* H atom on the mixed Al/Rh-terminated RhAl(110) surface bearing 3.0 PF₃/nm², 1.01 nm² cell: rev-vdW-DF2 shortest bond from adsorbate H to surface Rh 1.85 Å, shortest bond from adsorbate H to surface Al 1.99 Å
* H atom adsorbed on Rh(211) at a C precoverage of 7.5 nm⁻², 1.07 nm² cell: rev-vdW-DF2 (remark: the surface itself rearranges; the search may have missed a lower arrangement of the layer; may include a further rebuilding of the surface) shortest bond from adsorbate H to surface Rh 1.84 Å